Computed values

TlFeSe2O8 (space group P321, No. 150) was studied in r²SCAN+U, where its calculated E_g^dir equals 2.24 eV.
pyroxene MnNaGe2O6 was studied in r²SCAN+U+rVV10, where its crystallographic density D_x equals 4.64 g/cm3 and its ΔE vs. competing phases equals 1 meV/atom.
Pt3Tl2SeS3 (space group Pm, No. 6) was studied in r²SCAN+rVV10, where its crystallographic density D_x equals 10.22 g/cm3, its ΔE vs. competing phases equals 43 meV/atom and its cohesion energy equals 4.35 eV/atom.
Within r2SCAN, AlNaCs2F6 (space group Fm-3m, No. 225) is found to have a crystallographic density D_x of 4.49 g/cm3, a ΔE vs. competing phases of 16 meV/atom and a cohesion energy of 4.56 eV/atom.